* Zr8Sn (space group I4/mmm), (110) surface, 6.8 Å film: DFT-PBEsol mean density of states in a window of roughly ±0.2 eV centred on E$_{F}$ 1.799 states/eV per atom
* orthorhombic FeCo$_{6}$Ga$_{5}$(010) surface (space group Cmmm, No. 65), 6.0 Å thin film: DFT-PBEsol mean density of states in a window of roughly ±0.2 eV centred on E$_{F}$ 0.811 states/eV per atom, spin polarization around the Fermi energy -39.53 %, maximum atom-resolved spin moment 2.551 μB
* monoclinic Cr$_{2}$ZrS$_{4}$(001) surface (space group C2/m, No. 12), 10.8 Å thin film: BEEF-vdW mean density of states in a window of roughly ±0.2 eV centred on E$_{F}$ 0.473 states/eV per atom, spin polarization around the Fermi energy 46.19 %, maximum atom-resolved spin moment 2.920 μB
* rhombohedral SrIrNiZn(11-20) surface (space group R3m, No. 160), 8.4 Å thin film: DFT (r2SCAN) mean density of states in a window of roughly ±0.2 eV centred on E$_{F}$ 0.679 states/eV per atom
* Mn$_{2}$AlO$_{6}$, film with its surfaces parallel to the (10-10) planes, ca. 8 Å thick, in the ordered crystal's own setting, outermost Mn sites occupied by Zn: DFT-PBEsol mean density of states in a window of roughly ±0.2 eV centred on E$_{F}$ 0.351 states/eV per atom, maximum atom-resolved spin moment 1.646 μB
* monoclinic FeCoPt$_{2}$(010) surface (space group Cm, No. 8), 4.0 Å thin film: vdW-DF-cx mean density of states in a window of roughly ±0.2 eV centred on E$_{F}$ 1.118 states/eV per atom, spin polarization around the Fermi energy -68.25 %, maximum atom-resolved spin moment 3.133 μB
* tetragonal NbRh$_{2}$Zn(100) surface (space group I4/mmm, No. 139), 8.1 Å thin film: MVS mean density of states in a window of roughly ±0.2 eV centred on E$_{F}$ 0.823 states/eV per atom
* hexagonal Li$_{2}$ZnSi(0001) surface (space group P6$_{3}$/mmc, No. 194), 4.1 Å thin film: rVV10 mean density of states in a window of roughly ±0.2 eV centred on E$_{F}$ 0.136 states/eV per atom
* rhombohedral Pt$_{3}$Cu(11-20) surface (space group R-3m, No. 166), 8.2 Å thin film: DFT-PBEsol mean density of states in a window of roughly ±0.2 eV centred on E$_{F}$ 1.572 states/eV per atom
* Ta2Co3Sn, (10-10) film, about 13 Å thick (on the ordered crystal's own axes), with Fe for the outermost Co: DFT (r2SCAN) mean density of states in a window of roughly ±0.2 eV centred on E$_{F}$ 0.702 states/eV per atom, spin polarization around the Fermi energy -33.00 %, maximum atom-resolved spin moment 3.240 μB
* orthorhombic TiTaW$_{4}$(100) surface (space group Cmmm, No. 65), 8.9 Å thin film: r2SCAN+SOC (remark: doubtful) mean density of states in a window of roughly ±0.2 eV centred on E$_{F}$ 0.740 states/eV per atom
* tetragonal HfNbTi$_{3}$C$_{5}$ (space group I4mm, No. 107): hybrid DFT (HSE06) mean density of states in a window of roughly ±0.2 eV centred on E$_{F}$ 0.167 states/eV per atom
* trigonal TaSeTe (space group P3m1, No. 156), 2D sheet, 2 layers thick: HISS mean density of states in a window of roughly ±0.2 eV centred on E$_{F}$ 0.538 states/eV per atom
* orthorhombic Ru$_{2}$CuAl$_{3}$(010) surface (space group Cmmm, No. 65), 12.5 Å thin film: DFT-PBEsol mean density of states in a window of roughly ±0.2 eV centred on E$_{F}$ 0.357 states/eV per atom
* tetragonal Y$_{4}$BiTe$_{3}$ (space group I4/mmm, No. 139): DFT (r2SCAN) mean density of states in a window of roughly ±0.2 eV centred on E$_{F}$ 0.501 states/eV per atom
* NbNi3, (0001) film, about 13 Å thick: DFT-PBEsol mean density of states in a window of roughly ±0.2 eV centred on E$_{F}$ 0.503 states/eV per atom